DFT-r2SCAN run on low-density a-InGaZnO4 (ρ = 5.24 g/cm³), O atom (neighbours Ga at 2.00 Å (which has 5 O), Ga at 2.02 Å (4 O), In at 2.25 Å (4 O), In at 2.27 Å (3 O); 3.01 Å from the defect) at an O vacancy holding one H (charge 0; as H on metal; the missing O was bonded to 2 In and 2 Zn; nearest metals In at 1.8 Å, In at 2.2 Å, Zn at 2.3 Å, Zn at 2.5 Å and Ga at 4.0 Å) (remark: not checked against measurements; a learned potential made the glass; this form is never the stable one in HSE06) finished: isotropic ¹⁷O hyperfine coupling = -137 MHz, principal ¹⁷O hyperfine value (smallest in size) = -119 MHz, principal ¹⁷O hyperfine value (middle in size) = -120 MHz, principal ¹⁷O hyperfine value (largest in size) = -172 MHz